DFT results

| compound | space group | system | experimental value | method | result |
|---|---|---|---|---|---|
| AlB4Mo | Immm | F_B, 1 in 16 | - | PBEsol | density of states within about 0.4 eV of the Fermi level 0.255 states/eV per atom |
| GeMg2Se4 | I-42m | neutral Va_Mg, 35-atom cell | undoped GeMg2Se4 (orthorhombic, Pnma): band gap = 2.02 eV (single crystal) | HSE06 | calculated widest gap near the Fermi level 2.219 eV; calculated gap between filled and empty levels 0.000 eV; net spin moment of the cell 2 μB; largest spin moment on one atom 0.264 μB |